Computed values

C8MoSi7 in R3m, under uniaxial strain of +0.5% in the [0001] direction
functional: GFN1-xTB (tight binding)
average DOS within approximately ±0.4 eV of the Fermi level: 0.125 states/eV per atom

Al2CuNi in P4mm
functional: DFT-PBEsol
formation energy from the elements: -0.33 eV atom⁻¹